First-principles data

CdBe2Se3 (space group Cmc21) / a search for surface states (r2SCAN) (remark: may differ on a face or cut of like energy) / calculated total in-gap energy width of surface states: 0.00 eV / calculated intrusion of filled surface bands into the bulk gap: 0.00 eV / calculated intrusion of empty surface bands into the bulk gap: 0.00 eV
Bi2O2S (space group Pnnm) / G0W0@r2SCAN (with r2SCAN's spin-orbit coupling added) / calculated offset of the smallest direct gap above the band gap in G0W0 with SOC: 0.39 eV
K3AgF6 (space group P21/c) / r2SCAN meta-GGA (remark: the magnetic order is undecided) / maximum on-site magnetic moment: 0.96 μB / Js: 0.13 T / FM stabilisation energy against the most favourable competing order: -1 meV per magnetic atom
Zn2MgSe2S (110) (space group Cmc2_1) / r2SCAN+rVV10 / surface energy σ: 0.6 J m-2
Ta2Si (012) (space group Fddd) / r2SCAN meta-GGA / E_vac − EF: 4.2 eV
Bi2Se3O10 (space group C2/c) / an optimally tuned hybrid (PBE-based, with a spin-orbit correction) / min. direct gap minus Eg (optimally tuned hybrid DFT): 0.11 eV
LaBi (space group Fm-3m) / r2SCAN+rVV10 / net magnetization: 0.0 μB per atom
Pt4Sc3Li (103) (space group P4/mmm) / r2SCAN+rVV10 / surface energy σ: 1.7 J m-2
BiY2 (space group I4/mmm) / r2SCAN meta-GGA / maximum on-site magnetic moment: 0.45 μB / Js: 0.16 T / absolute spin polarisation at the Fermi level: 8 % / FM stabilisation energy against the most favourable competing order: 11 meV per magnetic atom
PbSn7 (space group P-43m) / r2SCAN meta-GGA / K0: 40 GPa
LaKTe4 (001) (space group P4/nbm) / r2SCAN meta-GGA / VBM depth below vacuum: 2.1 eV
Mo3BaTe3 (space group P6_3/m) / r2SCAN+rVV10 / E_f: -0.7 eV atom⁻¹
CdMg4Se5 (space group P3m1) / r2SCAN+rVV10 / E_f: -1.3 eV atom⁻¹
Fe3MnO5 (space group Cmcm), u: Mn 0 / r2SCAN+U with 0 eV on Mn / O₂ evolution overvoltage: 0.91 V / ΔG_O* − ΔG_OH*: 2.14 eV / OH adsorption free energy: 0.02 eV
SrSi2B2O8 (101) (space group P-1) / r2SCAN+rVV10 / VBM depth below vacuum: 7.7 eV
Ga3BiTe2 (space group I4/mmm) / r2SCAN+rVV10 / K0: 56 GPa